Calculated properties

## h-BN (P63/mmc), interstitial H next to interstitial H, at the measured lattice, charge 0, nearly C2h symmetry, atom: one of the defect's two H, with 1 H as neighbours
r2SCAN results
highest single-atom vibrational wavenumber with all other atoms frozen: 3169 cm-1
single-atom vibrational frequency along the axis of intermediate stiffness with all other atoms frozen: 853 cm-1
single-atom vibrational frequency in the softest direction with all other atoms frozen: 361 cm-1

## antiferrodistortive TiSrO3, Sr vacancy defect, charge -1, spin 1/2, about C1 symmetry, nucleus: Sr with 12 O at 2.62 to 2.87 Å, 2.72 Å from the atom with the most spin
HSE06 results
remark: this charge is never the stable one; some of the distortion may be the host's own
⁸⁷Sr quadrupolar coupling constant CQ: 6.09 MHz
η: 0.35
spin-up minus spin-down electron count in the atom's Voronoi cell: -0.004 electrons
s contribution to the site's PAW-sphere spin magnetisation: -0.001 electrons
d-projected spin magnetization within the atom's PAW sphere: -0.003 electrons

## amorphous In-Zn oxide (In:Zn = 1:3), Zn atom (bonded to 4 O; 3.25 Å from the defect) at an O vacancy (charge 0; the missing O was bonded to 1 In and 3 Zn; nearest metals Zn at 1.6 Å, Zn at 1.8 Å, In at 1.9 Å, Zn at 3.1 Å and Zn at 3.2 Å)
HSE06 on r2SCAN geometries results
remark: such values missed their lab check; a learned potential made the glass; it may ionize in a larger cell
⁶⁷Zn quadrupolar coupling constant C_Q: 15.6 MHz

## Be2Ta3 (P4/mbm), (111) surface orientation, [10-1] transport direction, no grain boundaries, purely diffuse surface scattering
r2SCAN + a Boltzmann size-effect model results
remark: not checked against measurements; its bulk resistivity comes from a calculation that missed its lab check; the phonons aren't converged
resistivity of a 5 nm wide square wire at 295 K: 58.5 uOhm cm
resistivity of a 10 nm wide square wire at 295 K: 46.1 uOhm cm
resistivity of a 20 nm wide square wire at 295 K: 40.2 uOhm cm

## prereactive complex in the gas-phase abstraction reaction of H atoms with ScBr3 forming ScBr2 and HBr, total electron spin 1/2
PW6B95-D3(BJ)//ωB97X-D3(BJ) results
remark: not checked against measurements
enthalpy at 298 K with respect to the infinitely separated reactants: -36.3 kJ mol⁻¹

## surface step AlH(CH3)2I* + ScI2* → Al(CH3)2I* + ScHI2* on the Al/Sc-terminated (111) face of Al3Sc
harmonic transition-state theory on r2SCAN+rVV10//rev-vdW-DF2 results
remark: the same calculation in rev-vdW-DF2 missed its lab check on barriers; the barrier may be too low, as DFT didn't follow the whole path
base-10 logarithm of the per-site reverse rate constant in s⁻¹ at 300 °C and unit coverages: 11.4

## reaction Cu(C2H4)* → Cu* + C2H4* on Al-terminated θ-CuAl2(001)
harmonic transition-state theory on r2SCAN+rVV10//rev-vdW-DF2 results
remark: the same calculation in rev-vdW-DF2 missed its lab check on barriers; the surface itself rearranges
base-10 logarithm of the per-site reverse rate constant in s⁻¹ at 300 °C and unit coverages: 8.5

## amorphous InGaZnO4 of low density (5.24 g/cm³), O atom (neighbours Ga at 1.87 Å (which has 4 O), Zn at 1.89 Å (3 O), Zn at 2.06 Å (4 O), Zn at 2.12 Å (4 O); 3.26 Å from the defect) at an O vacancy (charge +2; the missing O was bonded to 2 Ga and 2 Zn; nearest metals Zn at 1.8 Å, Zn at 2.5 Å, Ga at 2.5 Å, Ga at 2.6 Å and Zn at 3.5 Å)
LAK ΔSCF on r2SCAN geometries results
remark: not checked against measurements; a learned potential made the glass; includes a lasting rearrangement of the glass; without the cell's charged background, about 0.2 eV higher per unit of positive charge
XPS chemical shift ΔEb of the O 1s level relative to its mean in the defect-free film: 0.05 eV

## amorphous In-Ga oxide (In:Ga = 3:1), H atom (neighbours Ga at 1.59 Å (which has 3 O); nearest O at 2.67 and 2.70 Å) at an O vacancy holding one H (charge +1; as H on metal; the missing O was bonded to 3 In and 1 Ga; nearest metals Ga at 1.8 Å, In at 2.3 Å, In at 2.4 Å, In at 2.8 Å and In at 3.7 Å)
r2SCAN results
remark: such values missed their lab check, which had only other elements; a learned potential made the glass
quadrupolar coupling C_Q(²H): 0.073 MHz
quadrupole asymmetry parameter η: 0.04

## dissociation of adsorbed CH3CCH into adsorbed CH3C and CH on the Si-terminated Mo3Si(110) surface
RPBE//rev-vdW-DF2 results
remark: not checked against measurements
reaction energy with each species adsorbed separately: 0.52 eV

## gas-phase dissociative ionization e⁻ + RhMeF2 → RhMeF + F⁺ + 2 e⁻
ωB97M-V//ωB97X-D3(BJ) results
remark: not checked against measurements
thermochemical threshold at 0 K: 21.37 eV

## dissociation of adsorbed O3 into adsorbed O2 and O on the Ir(111) surface precovered with 1.2 MeCp ligands per nm², periodic surface cell of 1.61 square nanometres
harmonic transition-state theory on r2SCAN+rVV10//rev-vdW-DF2 results
remark: the same calculation in rev-vdW-DF2 missed its lab check on clean surfaces' barriers; an adsorbed state may be short-lived; it may split as it lands; no saddle, as the path falls straight to the products
log10 of the forward rate constant in s⁻¹ at 200 °C: 12.5
log10 of the forward rate constant in s⁻¹ at 300 °C: 12.4
log10 of the forward rate constant in s⁻¹ at 400 °C: 12.3